{"compound": "tetragonal Al1 Ca1 In1 Te4", "space_group": "P4/nbm", "method": "r2SCAN meta-GGA", "ΔEf [eV atom⁻¹]": -0.90}